Computed values

- SrMgCuF8 in Cm: r²SCAN0 theoretical band gap 2.4 eV
- CaBiO3 in P21/c, (010) face, 9.0 Å thick: HISS theoretical smallest direct gap 2.727 eV
- Ni6Cu5Al in Immm, (001) face, 10.7 Å thick: SevenNet-0 (machine-learned potential) surface energy 1.7 J/m²
- LuAP (LuAlO3) in Imma, neutral vacancy on the Lu sublattice, 40-atom cell, chemical potentials of the pure elements: optB88-vdW (remark: doubtful: it includes the strain energy of another functional's geometry) formation energy 12.5 eV
- TiCo2Al3 in P4/mmm, (110) surface, 9.9 Å film: DFT-PBEsol work function 4.6 eV
- Ru2Co4Cu in P3m1: DFT-r2SCAN formation energy 0.1 eV per atom
- Rb2NbCl6 in Fm-3m, (111) face, 11.5 Å thick: WC (remark: doubtful: it includes the strain energy of another functional's geometry) surface energy 0.1 J/m²
- CoPdO3 in R-3: DFT-HSE06 density of states within about 0.4 eV of the Fermi level 0.621 states/eV per atom
- Hf2Ti3Ge4 in P21/c, (010) face, 10.3 Å thick: DFT-HSE06 work function 3.4 eV
- Sn5C3Ge2 in P3m1, neutral vacancy on the Ge sublattice (site 1 of 2), 30-atom cell, chemical potentials of the pure elements: optB88-vdW (remark: doubtful: it includes the strain energy of another functional's geometry) formation energy -1.7 eV
- Rh3Co4 in R-3m: DFT-r2SCAN lattice constant a 2.617 Å, lattice constant c 43.91 Å, density 10.41 g/cm³, mean distance to the nearest neighbour 2.553 Å, shortest distance between two atoms 2.454 Å
- Ti3Fe2Cu in P4/mmm: DFT-r2SCAN volume 13 Å³ per atom
- CuPtF6 in R-3: SevenNet-l3i5 (machine-learned potential) (remark: without LO-TO splitting) highest zone-center phonon 485 cm⁻¹
- BaPtSi3 in I4mm, neutral vacancy on the Pt sublattice, supercell size: 25 atoms: DFT-PBEsol density of states within about 0.4 eV of the Fermi level 0.333 states/eV per atom
- HfV2MoO10 in Pmn21, Hf-site Zr, substituted fraction x = 1/4: DD-r²SCANH theoretical widest gap near the Fermi level 4.409 eV, theoretical gap between filled and empty levels 4.409 eV
- PbTi3O7 in P21/m, Pb-site Au, substituted fraction x = 1/4: DFT-r2SCAN lattice constant a 6.582 Å, lattice constant b 3.765 Å, lattice constant c 10.82 Å, mean distance from the doped site to its 5 nearest neighbours 2.275 Å, change in volume per atom -0.544 %
- BeH2 in I-42d: r²SCAN+D4 theoretical widest gap near the Fermi level 5.138 eV, theoretical gap between filled and empty levels 5.138 eV
- Sb2STe2 in Pm, free-standing 2D crystal, 2-layer slab: r²SCAN+rVV10 theoretical smallest direct gap 0.608 eV
- Ti2PdSi2 in C2/m, neutral Pd on the Ti site (site 1 of 2), 30-atom cell, chemical potentials of the pure elements: DFT-PBEsol formation energy 0.8 eV
- ScTiCu4Ga2 in P4/mmm: EV93 density of states within about 0.4 eV of the Fermi level 0.574 states/eV per atom, spin polarisation near the Fermi level 22.00 %, largest spin moment on one atom 0.492 μB
- NbW8 in I4/mmm, (100) face, 19.0 Å thick: DFT-HSE06 density of states within about 0.2 eV of the Fermi level 0.476 states/eV per atom
- SrCaBi6 in P4/mmm: EV93 (remark: doubtful) density of states within about 0.4 eV of the Fermi level 0.540 states/eV per atom
- HfZrCoSi2 in C2/m: TPSS density of states within about 0.4 eV of the Fermi level 0.610 states/eV per atom
- Cd3AsI3 in Pm, neutral He in an interstitial position, supercell size: 28 atoms: DFT-r2SCAN theoretical widest gap near the Fermi level 1.430 eV, theoretical gap between filled and empty levels 1.430 eV
- ScMnRuSi2 in I-4m2: PET-OMat-S (machine-learned potential) volume 15 Å³ per atom
- cobalt distannide (CoSn2) in I4/mcm, Co-site Ir, substituted fraction x = 1/8: rev-vdW-DF2 (remark: doubtful: it includes the strain energy of another functional's geometry) substitution energy -0.4 eV
- In5Al2Sb7 in Imm2, Sb-site As (site 3 of 4), substituted fraction x = 1/14: DFT-PBEsol substitution energy -0.2 eV
- W2RuNi2Si4 in P3m1, (11-20) face, 7.8 Å thick: DFT-r2SCAN mean distance to the nearest neighbour 2.365 Å, distance between the film's outermost nuclei 6.170 Å, shortest distance between two atoms 2.282 Å
- Ca3Ga2O6 in I4/mmm, (101) face, 11.1 Å thick: HSE12 electron affinity 2.6 eV
- Sn5HgSe6 in C2/m, (010) face, 18.8 Å thick: DFT-PBEsol surface energy 0.4 J/m²
- NbMo6 in R-3: DFT-r2SCAN volume 16 Å³ per atom
- Heusler Co2MnGa in Fm-3m, (110) surface, 8.0 Å film: DFT-PBEsol work function 4.8 eV